First-principles data

* rhodium silicide (RhSi) (Pnma, No. 62), Pd diffusion by exchange with a vacancy, Rh-substitutional, in a pair with V_Rh, axes chosen so that c > a > b: RPBE on r²SCAN geometries (remark: not checked against measurements) solute-vacancy binding energy (positive if they attract) 0.15 eV
* CoSi (P213), free-standing 0.76 nm thick (111) film, 12 atomic layers, unlike faces with the top one Co-terminated and cut 0.71 Å above the next Si layer, with 3 Cl atoms/nm² adsorbed in an ordered layer on the top face, 300 K, current along [1-21]: r2SCAN (remark: not checked against measurements; magnetic here, unlike the bulk, perhaps spuriously; functionals differ widely on its moments) ballistic conductance per width (Fermi level shifted by -0.2 eV) 1.68 G₀/nm, ballistic conductance per width (Fermi level shifted by -0.1 eV) 1.40 G₀/nm, ballistic conductance per width (Fermi level shifted by +0.1 eV) 1.40 G₀/nm, ballistic conductance per width (Fermi level shifted by +0.2 eV) 2.05 G₀/nm
* hydroxylated monoclinic ZrO2(-111), with 4.5 bridging OH per nm², reaction O-H* + Zr(MeCp)2Me(OMe) → O-Zr(MeCp)2Me* + MeOH (first ligand exchange), 1.33 nm² cell: r²SCAN+rVV10 length of the new Zr-O bond in the product 1.96 Å
* Mo(110), with half a layer of O in threefold hollows (2×1), band of the symmetric N-H stretch of weakly hydrogen-bonded NH2 bonded to two Mo (one mode per cell) at the reacting site after the step NH3 → NH2* + H* (NH3 dissociates at a bond to H), 1.1 nm² cell: r²SCAN+rVV10 (remark: the product may have lower forms) mean length of the stretching bonds 1.020 Å, Cartesian force constant between the bond's two atoms (along the bond) 38.9 eV/Å², hydrogen-bond length from H to O 2.44 Å
* indium vacancy near the Al₂O₃/In₀.₅Ga₀.₅As(110) interface, 2.6 Å deep in In₀.₅Ga₀.₅As at the lower interface 2, In₀.₅Ga₀.₅As(110)/Al₂O₃, 4 As neighbours: r2SCAN (remark: one site in one model; one charge is only metastable; includes a wider rearrangement of the stack; the defect moves or rebonds away from this site; not converged with the cell's size; a charge may be bound only by the small cell; an unsure charge correction; the same calculation in HSE06 missed its lab check) transition level above valence band of In0.5Ga0.5As (-1/-3) 0.58 eV
* decomposition of SiH₂Cl₂* to SiHCl₂* + H* over silicon-terminated tetragonal WSi₂(112) with preadsorbed oxygen (14.5 atoms/nm²), A = 1.24 nm²: harmonic transition-state theory on RPBE//rev-vdW-DF2 (remark: the surface itself rearranges; the layer rearranges into a higher form than its reference, and a lower one may exist; an adsorbed state may be short-lived; the layer rearranges into a lower form than its reference; the layer has a lower arrangement that the search missed; the barrier may be too high, as the path starts above the reactants' lowest state; may include a further rebuilding of the surface) log10 of the backward rate constant in s⁻¹ (300 °C, per site at unit coverages) -2.7
* alpha-quartz GeO2 (P3121), Hf on Ge's site next to P on Ge's site, charge 0, spin 1/2, about C1 symmetry, nucleus: Ge with 4 O at 1.73 to 1.75 Å, 3.2 Å from the atom with the most spin: r²SCAN on HSE06 geometries (remark: this charge is never the stable one; the isotropic part lacks core polarization) isotropic ⁷³Ge hyperfine coupling a -37.2 MHz, axial ⁷³Ge hyperfine coupling b (A∥ = a + 2b) -1.11 MHz
* free-standing (011) slab of polar orthorhombic (Pca21) Hf₀.₅Zr₀.₅O₂ with 8 cation layers, polarization along c, alternating Hf and Zr planes, 1 O replaced by NH per 37 Å² cell on each surface: HSE06 on r²SCAN+rVV10 geometries (remark: this method missed its lab check; it may have no barrier to the lower form; sensitive to the arrangement of H; only metastable; the k-mesh can miss a band edge) ionisation energy (from the bulk band edge, polarization's positive face) 6.22 eV, ionisation energy (from the bulk band edge, polarization's negative face) 7.43 eV
* uncoated TiN(100) substrate, ordered monolayer of the phosphonic acid C7H9O3P (R-PO(OH)2 → RPO3H* + ½ H2, R = benzyl), 2-molecule cell, 3.2 molecules/nm²: optB88-vdW on rev-vdW-DF2 geometries (remark: this kind of calculation missed its lab check; such changes were mostly too negative; noisy by about 0.05 eV) change in work function on coating 0.50 eV
* (NH₂ + H)/AlN(101̄0) at a coverage of one NH₂ on each surface Al and one H on each surface N, reaction N-AlCl2* + NH3 + NH3 → N-AlCl(NH2)* + NH3·HCl (co-reactant's ligand exchange; following N-H* + AlCl3 → N-AlCl2* + HCl; the grafted Al is bonded to one N and two NH2 of the surface), simulation cell of area 0.93 nm²: transition-state theory on rev-vdW-DF2//r²SCAN+rVV10 (remark: r2SCAN+rVV10 missed its lab check on barriers; the products lie above the transition state) log10 of the rate constant of crossing the barrier in s⁻¹ (from the adsorbed state, 100 °C) 2.2, log10 of the rate constant of crossing the barrier in s⁻¹ (from the adsorbed state, 200 °C) 4.6, log10 of the rate constant of crossing the barrier in s⁻¹ (from the adsorbed state, 300 °C) 6.1, log10 of the rate constant of crossing the barrier in s⁻¹ (from the adsorbed state, 400 °C) 7.2
* low-cristobalite SiO₂(101) with 4.9 single silanol groups per square nanometre, reaction O-SiH(NMe2)2* + O3 → O-SiH(NMe2)(NMeCH2-OOOH)* (oxidant's insertion; following O-H* + SiH(NMe2)3 → O-SiH(NMe2)2* + HNMe2; the grafted Si is bonded to one O of the surface), surface supercell of 1.63 nm²: RPBE//r²SCAN+rVV10 (remark: not checked against measurements; a higher saddle may lie on the way; one determinant describes ozone poorly; the saddle covers only a later part of the step; the saddle covers only part of the step; the saddle may be that of another motion) reverse barrier 0.81 eV
* the reaction AlH3(N(CH3)3)* → AlH2(N(CH3)3)* + H* on Al-terminated γ-TiAl(110) precovered with 7.3 Br per nm², 1.37 nm² cell: r²SCAN+rVV10//rev-vdW-DF2 (remark: the same calculation in rev-vdW-DF2 missed its lab check on clean surfaces' barriers; the surface itself rearranges; the layer rearranges into a lower form than its reference; an adsorbed state may be short-lived; it may split as it lands; the layer has a lower arrangement that the search missed; counts from the reactant's rearranged layer; the top may be too high, as its layer is in a higher form than the reactant's; may include a further rebuilding of the surface; the slab's lower magnetic state isn't used) activation barrier from the adsorbed reactant 0.32 eV